Computed values

Crystal, System, Method, Remark, Result
surface reaction *BF → *B + *F on the Mo(110) surface already carrying 23.2 boron atoms per nm², lateral cell area: 1.12 nm², harmonic transition-state theory on rev-vdW-DF2, "this method missed its lab check on clean surfaces' barriers; the barrier may be too high, as the path starts above the reactants' lowest state", "log10 of the forward rate constant in s⁻¹ (200 °C) -1.8; log10 of the forward rate constant in s⁻¹ (300 °C) 0.7; log10 of the forward rate constant in s⁻¹ (400 °C) 2.4; log10 of the backward rate constant in s⁻¹ (300 °C, per site at unit coverages) 0.7"
elementary step cyclo[C(CHCH)CHCHCHCHCH]* + O* -> cyclo[C(CHC)CHCHCHCHCH]* + OH* on the Ru(10-11) surface, -, harmonic transition-state theory on r²SCAN+rVV10//rev-vdW-DF2, the same calculation in rev-vdW-DF2 missed its lab check on barriers, "log10 of the forward rate constant in s⁻¹ (200 °C, per site at unit coverages) -0.2; log10 of the forward rate constant in s⁻¹ (300 °C, per site at unit coverages) 2.1; log10 of the forward rate constant in s⁻¹ (400 °C, per site at unit coverages) 3.7; log10 of the backward rate constant in s⁻¹ (300 °C, per site at unit coverages) 2.7"
the reaction CH3OH* → CH3O* + H* on Rh(111) precovered with 6.0 Cl per nm², 1.01 nm² cell, harmonic transition-state theory on RPBE//rev-vdW-DF2, -, "log10 of the forward rate constant in s⁻¹ (200 °C) 2.5; log10 of the forward rate constant in s⁻¹ (300 °C) 4.4; log10 of the forward rate constant in s⁻¹ (400 °C) 5.7; log10 of the backward rate constant in s⁻¹ (300 °C, per site at unit coverages) 9.7; log10 of the reaction probability per collision from the gas (300 °C, if the layer doesn't block it) -12.9"
Ir(CO)3(ads) → Ir(CO)2(ads) + CO(ads) on Ir(211), -, harmonic transition-state theory on RPBE//rev-vdW-DF2, -, "log10 of the forward rate constant in s⁻¹ (200 °C) 12.5; log10 of the forward rate constant in s⁻¹ (300 °C) 12.6; log10 of the forward rate constant in s⁻¹ (400 °C) 12.7; log10 of the backward rate constant in s⁻¹ (300 °C, per site at unit coverages) 4.4"